Computed values

Task: estimate the B3LYP result for orthorhombic Au₁₇InAl₁₈S₃₆ [Amm2].
Answer: ΔEf -0.92 eV atom⁻¹

Task: estimate the r2SCAN result for hexagonal Re₆C₂N [P-62m].
Answer: ΔEf -0.09 eV atom⁻¹

Task: estimate the r2SCAN result for trigonal CsNb₃₀C₁₅O₆ [P-31m].
Answer: volume 14.6 Å^3/atom

Q: What does rev-vdW-DF2 give for orthorhombic SrIrSn₂ [Cmcm]?
A: The volume is 24.1 Å^3/atom.

Task: estimate the r2SCAN result for Mg8TiHg5Zn2 [Pmm2].
Answer: rigidity modulus 25 GPa and Young modulus 65 GPa

Task: estimate the r²SCAN+rVV10 result for tetragonal CaAu₂F₁₂ [P-4m2].
Answer: ΔEf -1.66 eV atom⁻¹

Task: estimate the r²SCAN+rVV10 result for monoclinic LiYC₆Te₂ [P2₁/m].
Answer: ΔEf -0.56 eV atom⁻¹

Task: estimate the r2SCAN result for cubic Ba₂AlTaO₆ [Fm-3m].
Answer: net magnetic moment μ 0.00 μB/atom

Task: estimate the LDA result for hexagonal Zr₅Mo₂Ge₂C₆ [P6₃/mmc].
Answer: net magnetic moment μ 0.00 μB/atom

Task: estimate the r2SCAN result for monoclinic GeAs [C2/m].
Answer: rigidity modulus 12 GPa and Young modulus 31 GPa

Q: What does r²SCAN+rVV10 give for Sr2LaIn5As6 [P3m1]?
A: The volume is 28.4 Å^3/atom.

Task: estimate the r2SCAN result for monoclinic LaAc₂GaN₃ [P2₁].
Answer: bulk elastic modulus 100 GPa

Q: What does r²SCAN+rVV10 give for rhombohedral Sr₂MgCdSb₂Te [R3m]?
A: The rigidity modulus is 26 GPa and the Young modulus is 64 GPa.

Q: What does r²SCAN+rVV10 give for monoclinic ZrS₂ [P2₁/m]?
A: The ΔEf is -1.48 eV atom⁻¹.
As measured, ZrS2 (P-3m1) has a formation enthalpy of -135.3 kcal/mol (298 K).

Task: estimate the r²SCAN+rVV10 result for the (011) facet of orthorhombic Be₂AlSbTe₂ [Pmmm].
Answer: ionization potential 5.04 eV

Task: estimate the HSEsol result for triclinic Cs₂₄Sn₇As₂Te₂₃ [P1].
Answer: volume 45.4 Å^3/atom

Task: estimate the r2SCAN result for W2C [Pbcn].
Answer: theoretical density 16.89 g/cm³, formation energy with respect to competing phases 110 meV atom⁻¹, cohesive energy Ec 7.86 eV atom⁻¹ and density of states at the Fermi level 0.45 per eV per atom
In experiments on W2C (hexagonal), the density is 17.15 g/cm³ (X-ray) and the cohesive energy is 8.44 eV per atom (atomization energy from thermochemical data at 298 K).

Q: What does revTPSS give for α-WB [I41/amd]?
A: The ΔEf is -0.45 eV atom⁻¹.
Experimentally, it has a formation enthalpy of -71.1 kJ/mol, or -0.368 eV/atom (tetragonal, 298 K).

Task: estimate the r2SCAN result for orthorhombic Tb₃Pd₃Ga₈ [Imm2].
Answer: ΔEf -0.75 eV atom⁻¹

Q: What does r2SCAN give for triclinic Lu₃NbO₇ [P1]?
A: The bulk elastic modulus is 167 GPa.

Task: estimate the r²SCAN+rVV10 result for tetragonal KHfTa₁₆Bi₂ [P4mm].
Answer: ΔEf -0.03 eV atom⁻¹

Task: estimate the HSEsol result for Ba2CaZrH2O4 [P4/mbm].
Answer: volume 15.1 Å^3/atom

Q: What does HSE06, as a correction to r²SCAN+rVV10 give for the (001) surface of RbNaLiCuTe2 [P-4m2]?
A: The IP_HSE06 is 1.76 eV and the EA (HSE06, most stable surface) is -0.42 eV.

Q: What does r2SCAN give for the (100) facet of orthorhombic MnAl₂O₅ [Cmcm]?
A: The surface formation energy is 1.23 J m-2.